Calculated properties

r2SCAN+rVV10 gives triclinic C₂₂H₃₀N₄O₂ in P1̄, triclinic a mean Bader basin volume (C) of 9.4 Å³, a mean Bader basin volume (H) of 6.2 Å³, a mean Bader basin volume (O) of 17.3 Å³ and a mean Bader basin volume (N) of 12.1 Å³.
r2SCAN gives tetragonal MgAu₂Zn₄ in P4₂/mnm, tetragonal a permittivity at 633 nm (ε1) of -9.4 and a permittivity at 633 nm (ε2) of 19.
HSE06 gives CsUF5 in Imma a sizes of the largest moments within atomic spheres (U) of 1.63 μB.
r2SCAN+rVV10 gives monoclinic K₃Sb₂ in C2/c, monoclinic a permittivity at 633 nm (ε1) of 4.7 and a permittivity at 633 nm (ε2) of 1.6.
r2SCAN+rVV10 shifted to the HSE06 gap predicts that triclinic C₁₃H₁₂N₄O in P1̄, triclinic has an onset of direct absorption at 1 per μm of 3.69 eV, a calculated onset above band gap of 0.09 eV, an onset of direct absorption at 10 per μm of 3.89 eV, a direct absorption at 589 nm of 0.00 per μm and an efficiency of an ideal solar cell 0.5 μm thick by direct absorption of 0.6 %.
r2SCAN+rVV10 shifted to the HSE06 gap gives C24H20BRb in I-42m a refractive index at 589 nm (across c) of 1.83 and a refractive index at 589 nm (along c) of 1.75.
r2SCAN gives tetragonal LiMgScF₆ in P4₂nm, tetragonal a distance to the next valence band of 0.07 eV.
r2SCAN + SOC predicts that orthorhombic Cs₂Mg₃SiAs₄ in C222, orthorhombic has a r2SCAN gap with the coupling of 1.52 eV.
r2SCAN gives hexagonal IrGe in P6₃/mmc, hexagonal a shear modulus of 78.3 GPa, a Young's modulus of 209 GPa, a Poisson ratio of 0.33, a density of 13.6 g/cm³, a hydrostatic bulk modulus of 203 GPa and a universal anisotropy index of 1.6.
r2SCAN+U predicts that cubic Li₄LaCu₃F₁₂ in Im3̄, cubic has a reflectance (450 nm) of 6 %, a reflectance (550 nm) of 6 %, a reflectance (633 nm) of 6 % and a reflectance (650 nm) of 6 %.
r2SCAN+rVV10 gives Sr2B2S5 in P1 a distance to the next valence band of 0.22 eV.
r2SCAN+rVV10 shifted to the HSE06 gap gives rhombohedral Cr₂Te₂Se in R3̄m, rhombohedral a refractive index at 589 nm (across c) of 4.78 and a refractive index at 589 nm (along c) of 3.82.